Calculated properties

compound & space group & case & method & result \\
\hline
Ru2PtNi & Pmm2 & - & HSE06 & average DOS within approximately ±0.2 eV of the Fermi level 0.711 states/eV per atom; mean Fermi speed 5.044 10⁵ m/s \\
LuAgZn$_{2}$ & R$\bar{3}$m, rhombohedral & on the lattice of LaAgZn2 & HSE06 & average DOS within approximately ±0.2 eV of the Fermi level 0.648 states/eV per atom; mean Fermi speed 6.213 10⁵ m/s \\
Zr$_{2}$Ni$_{4}$ZnAl & P$\bar{3}$m1, trigonal & - & LDA & average DOS within approximately ±0.2 eV of the Fermi level 0.695 states/eV per atom \\
InGa$_{2}$Zn & R$\bar{3}$m, rhombohedral & on the lattice of InGa2Al & HSE06 & average DOS within approximately ±0.2 eV of the Fermi level 0.364 states/eV per atom; mean Fermi speed 13.19 10⁵ m/s \\